Ca2ScAg4Ge3 (P-4m2) (on the lattice of Ca2ScPd4Ge3) was studied in MACE-MPA-0 (machine-learned potential), where its shear modulus (Hill average) equals 20.03 GPa, its Young's modulus (Hill average) equals 56.24 GPa, its elastic constant C11 equals 117.9 GPa, its elastic constant C12 equals 68.78 GPa, its elastic constant C13 equals 95.14 GPa and its elastic constant C33 equals 155.9 GPa. cubic Ga₄P₃N (Pm3̄m) (in the unit cell of Ga₄As₃N) was studied in DFT (PBEsol) (remark: doubtful), where its density of states within about 0.2 eV of the Fermi level equals 0.524 states/eV per atom.